{"formula": "PdF4 (palladium fluoride)", "sg": "Fdd2, No. 43", "case": "F self-interstitial, Δμ from equilibrium with the host's decomposition products", "xc": "r2SCAN with HSE06 band edges", "midgap formation energy [eV]": 2.42}
{"formula": "Cd2BeO3 (cadmium beryllium oxide)", "sg": "Cmc2_1, No. 36", "case": "Be vacancy defect, Δμ at the growth limit of lowest defect ΔHf", "xc": "r2SCAN with HSE06 band edges", "remark": "further charges may be stable", "midgap formation energy [eV]": 3.83}